| compound | system | method | remark | result |
|---|---|---|---|---|
| amorphous Si3N4 with 4.3×10¹⁴ cm⁻² NH2 and 4.3×10¹⁴ cm⁻² NH | reaction Mo(CO)6 → MoC6O6(NH2)* (in which the surface's Si-N bond parts, with what it took from the surface in brackets) at a full inhibitor layer of butanoic acid (bound by nPrCOOH + NH2* → C4H7O2* + NH3; 4.3 per nm²), less one molecule per cell,, in-plane cell area 1.16 nm², pressure of the gas 10 Pa | transition-state theory on optB88-vdW//r²SCAN+rVV10 | not checked against measurements; its edge-sharing tetrahedra may be unusually reactive; one patch of a glass that a learned potential made; the slab has a lower form; with estimated vibrations | log10(r_net / s⁻¹) per site at 150 °C, competing reactions neglected -13.6; log10(r_net / s⁻¹) per site at 250 °C, competing reactions neglected -11.1; log10(r_net / s⁻¹) per site at 350 °C, competing reactions neglected -10.2 |
| amorphous SiO2 with 4.1×10¹⁴ OH/cm² | reaction O-H* + MoOCl4 → O-MoOCl3* + HCl at a full inhibitor layer of bis(dimethylamino)dimethylsilane (bound by SiMe2(NMe2)2 + H* → SiC4H12N* + C2H7N; 2.1 per nm²), in-plane cell area 1.45 nm², pressure of the gas 10 Pa | transition-state theory on optB88-vdW//r²SCAN+rVV10 | not checked against measurements; one patch of a glass that a learned potential made; the adsorbed precursor is ionized, so this holds only at about one per cell; the slab has a lower form; with estimated vibrations | log10(r_net / s⁻¹) per site at 250 °C, competing reactions neglected -3.8; log10(r_net / s⁻¹) per site at 400 °C, competing reactions neglected -3.2; log10(r_net / s⁻¹) per site at 550 °C, competing reactions neglected -2.7 |
| amorphous Al2O3 with 7.2×10¹⁴ OH/cm² | reaction Mo(CO)6 → Mo(CO)5* + CO at a full inhibitor layer of aniline (bound by aniline + OH* → C6H6N* + H2O; 4.5 per nm²), less one molecule per cell,, in-plane cell area 1.11 nm², pressure of the gas 10 Pa | transition-state theory on HSE06-D3(BJ)//r²SCAN+rVV10 | not checked against measurements; no saddle was found; one patch of a glass that a learned potential made; the products lie above the transition state; the slab has a lower form; with estimated vibrations | log10(r_net / s⁻¹) per site at 150 °C, competing reactions neglected -24.6; log10(r_net / s⁻¹) per site at 250 °C, competing reactions neglected -19.9; log10(r_net / s⁻¹) per site at 350 °C, competing reactions neglected -16.6 |
| hydroxylated ZrO2(-111) in the monoclinic phase, with 4.5 bridging OH/nm² | reaction O-H* + Ru(dmbd)(CO)3 → O-Ru(CO)3(dmbd·H)* (Ru(dmbd)(CO)3 = tricarbonyl(2,3-dimethylbutadiene)ruthenium), in-plane cell area 1.33 nm², pressure of the gas 10 Pa | transition-state theory on rev-vdW-DF2//r²SCAN+rVV10 | this method missed its lab check on sticking probabilities; a higher saddle may lie on the way; a lower path may exist; the product can fall back, so it assumes a further step that takes 1 s; with estimated vibrations | log10(r_net / s⁻¹) per site at 150 °C, competing reactions neglected -13.8; log10(r_net / s⁻¹) per site at 250 °C, competing reactions neglected -14.1; log10(r_net / s⁻¹) per site at 350 °C, competing reactions neglected -14.4; log10(r_net / s⁻¹) per site at 450 °C, competing reactions neglected -14.7 |
| clean (0001) surface of ruthenium | reaction HCOOH → CHO2* + H* (by C-H scission), in-plane cell area 1.01 nm², pressure of the gas 10 Pa | transition-state theory on rev-vdW-DF2//r²SCAN+rVV10 | this method missed its lab check on sticking probabilities; a lower path may exist; assumes that the H is carried off; the saddle may be that of another motion | log10(r_net / s⁻¹) per site at 150 °C, competing reactions neglected 4.2; log10(r_net / s⁻¹) per site at 250 °C, competing reactions neglected 3.4; log10(r_net / s⁻¹) per site at 350 °C, competing reactions neglected 2.8; log10(r_net / s⁻¹) per site at 450 °C, competing reactions neglected 2.3 |
| amorphous HfO2 with 6.7×10¹⁴ OH/cm² | reaction O-H* + HfCpCl3 → O-HfCl3* + CpH (HfCpCl3 = trichloro(cyclopentadienyl)hafnium) at a full inhibitor layer of (dimethylamino)trimethylsilane (bound by SiMe3(NMe2) + H* → SiC3H9* + C2H7N; 2.5 per nm²), less one molecule per cell,, in-plane cell area 1.19 nm², pressure of the gas 10 Pa | transition-state theory on ωB97M-V//r²SCAN+rVV10 | not checked against measurements; one patch of a glass that a learned potential made; with estimated vibrations | log10(r_net / s⁻¹) per site at 150 °C, competing reactions neglected -4.9; log10(r_net / s⁻¹) per site at 250 °C, competing reactions neglected -2.4; log10(r_net / s⁻¹) per site at 350 °C, competing reactions neglected -2.4 |
| clean (110) surface of tungsten | reaction SiH(NMe2)3 → Si(NMe2)3* + H* (SiH(NMe2)3 = tris(dimethylamino)silane) at a full inhibitor layer of butanethiol (bound by BuSH → C4H9* + S* + ½ H2; 2.7 per nm²), less one molecule per cell,, in-plane cell area 1.48 nm², pressure of the gas 10 Pa | transition-state theory on r²SCAN+rVV10 | not checked against measurements; assumes that the H is carried off; the inhibitors move aside, over an unknown barrier; with estimated vibrations | log10(r_net / s⁻¹) per site at 150 °C, competing reactions neglected 4.3; log10(r_net / s⁻¹) per site at 250 °C, competing reactions neglected 4.3; log10(r_net / s⁻¹) per site at 350 °C, competing reactions neglected 4.2 |
| clean (110) surface of molybdenum | reaction [C4H7O]* + Ru(EtCp)2 → EtCp* + [C4H7O]Ru(EtCp)* (Ru(EtCp)2 = bis(ethylcyclopentadienyl)ruthenium) at a full inhibitor layer of butanal (bound by butanal → C4H7O* + ½ H2; 5.9 per nm²), in-plane cell area 1.54 nm², pressure of the gas 10 Pa | transition-state theory on rev-vdW-DF2//r²SCAN+rVV10 | not checked against measurements; from a constrained structure, not a true saddle; the final products' energy is unknown; with estimated vibrations | log10(r_net / s⁻¹) per site at 150 °C, competing reactions neglected -96.6; log10(r_net / s⁻¹) per site at 250 °C, competing reactions neglected -78.4; log10(r_net / s⁻¹) per site at 350 °C, competing reactions neglected -66.0 |
| clean (111) surface of copper | reaction [I]* + Hf(NMe2)4 → NMe2* + [I]Hf(NMe2)3 (Hf(NMe2)4 = tetrakis(dimethylamido)hafnium) at a full inhibitor layer of iodoethane (bound by EtI → C2H5* + I*; 2.7 per nm²), in-plane cell area 1.48 nm², pressure of the gas 10 Pa | transition-state theory on optB88-vdW//r²SCAN+rVV10 | not checked against measurements; from a constrained structure, not a true saddle; with estimated vibrations | log10(r_net / s⁻¹) per site at 150 °C, competing reactions neglected -13.9; log10(r_net / s⁻¹) per site at 250 °C, competing reactions neglected -12.3; log10(r_net / s⁻¹) per site at 350 °C, competing reactions neglected -11.1 |
| amorphous TiO2 with 4.1 OH per nm² | reaction HfCl4 → HfCl4* (between the inhibitors) at a full inhibitor layer of trimethoxy(propyl)silane (bound by Si(nPr)(OMe)3 + H* → SiC5H13O2* + CH4O; 2.0 per nm²), 1.46 nm² cell, gas at 10 Pa | transition-state theory on ωB97M-V//r²SCAN+rVV10 | not checked against measurements; from a constrained structure, not a true saddle; one patch of a glass that a learned potential made; the product can fall back, so it assumes a further step that takes 1 s; the top may be a constrained point on the way into the layer; with estimated vibrations | log10(r_net / s⁻¹) per site at 150 °C, competing reactions neglected 1.1; log10(r_net / s⁻¹) per site at 250 °C, competing reactions neglected 3.3; log10(r_net / s⁻¹) per site at 350 °C, competing reactions neglected 2.7 |
| TiN(111) surface with a full O monolayer at bulk-continuation N sites, one in three O present as O-H | reaction O-[C5H13O2Si]* + Ru(EtCp)2 → O-Ru(EtCp)* + [C5H13O2Si]EtCp (Ru(EtCp)2 = bis(ethylcyclopentadienyl)ruthenium) at a full inhibitor layer of trimethoxy(propyl)silane (bound by Si(nPr)(OMe)3 + H* → SiC5H13O2* + CH4O; 1.8 per nm²), in-plane cell area 1.62 nm², pressure of the gas 10 Pa | transition-state theory on r²SCAN+rVV10 | not checked against measurements; a surface atom is drawn up, over an unknown barrier; from a constrained structure, not a true saddle; other bonds change too; the final products' energy is unknown; with estimated vibrations | log10(r_net / s⁻¹) per site at 150 °C, competing reactions neglected -65.4; log10(r_net / s⁻¹) per site at 250 °C, competing reactions neglected -53.1; log10(r_net / s⁻¹) per site at 350 °C, competing reactions neglected -44.7 |
| disordered RuO2 layer on Ru(0001), with 3.8 OH per nm² (a model of ruthenium's native oxide) | reaction [C2H3O2]* + MoCl5 → Cl* + [C2H3O2]MoCl4* at a full inhibitor layer of acetic acid (bound by AcOH + OH* → C2H3O2* + H2O; 3.8 per nm²), less one molecule per cell,, in-plane cell area 1.57 nm², pressure of the gas 10 Pa | transition-state theory on optB88-vdW//r²SCAN+rVV10 | not checked against measurements; its electronic state is in doubt; one patch of a glass that a learned potential made; other bonds change too; the product can fall back, so it assumes a further step that takes 1 s; the reference layer relaxed to a lower form; with estimated vibrations | log10(r_net / s⁻¹) per site at 250 °C, competing reactions neglected 4.1; log10(r_net / s⁻¹) per site at 400 °C, competing reactions neglected 1.4; log10(r_net / s⁻¹) per site at 550 °C, competing reactions neglected -1.5 |
| amorphous Ta2O5 with 4.7×10¹⁴ OH/cm² | reaction O-H* + MoO2Cl2 → O-MoO2Cl* + HCl at a full inhibitor layer of bis(dimethylamino)dimethylsilane (bound by SiMe2(NMe2)2 + H* → SiC4H12N* + C2H7N; 3.1 per nm²), less one molecule per cell,, in-plane cell area 1.27 nm², pressure of the gas 10 Pa | transition-state theory on r²SCAN+rVV10 | not checked against measurements; one patch of a glass that a learned potential made; the slab has a lower form; with estimated vibrations | log10(r_net / s⁻¹) per site at 250 °C, competing reactions neglected 0.9; log10(r_net / s⁻¹) per site at 400 °C, competing reactions neglected 0.5; log10(r_net / s⁻¹) per site at 550 °C, competing reactions neglected 0.3 |
| Si(100)-(2×1), with one H on each dimer atom | reaction PH3 → PH2* + H* (opening one of the surface's Si-Si bonds), 1.18 nm² cell, gas at 10 Pa | transition-state theory on r²SCAN+rVV10 | this method missed its lab check on sticking probabilities; the product can fall back, so it assumes a further step that takes 1 s | log10(r_net / s⁻¹) per site at 150 °C, competing reactions neglected -14.9; log10(r_net / s⁻¹) per site at 250 °C, competing reactions neglected -11.8; log10(r_net / s⁻¹) per site at 350 °C, competing reactions neglected -9.7; log10(r_net / s⁻¹) per site at 450 °C, competing reactions neglected -9.2 |